DFT results

Q: What does PBEsol on HSE06 geometries give for the Be_Si–Hᵢ center in 4H-silicon carbide [P6₃mc, #186] (4H polytype, charge 0, spin 1/2, on the quasi-cubic site of Si, about C1 symmetry, nucleus: C with 3 Si at 1.86 to 1.87 Å and 1 Be at 1.93 Å, with the most spin)?
A: The isotropic ¹³C hyperfine coupling a is 12.9 MHz, the axial ¹³C hyperfine coupling b (A∥ = a + 2b) is 15.7 MHz and the net spin on the atom (in its Voronoi cell) is 0.159 electrons.